First-principles data

GaCo₂LiO₄ (I4̄2m) by ωB97X -> net moment 0.0 μB per atom
SnRbKCl₆ (P3m1) by r2SCAN+rVV10 -> energy of formation -1.8 eV per atom
Mg2AuIn (Fm-3m) by r2SCAN+SOC -> density of states within about 0.2 eV of the Fermi level 0.292 states/eV per atom
RuIr (Pmmn) by r2SCAN+rVV10 -> volume 14 Å³ per atom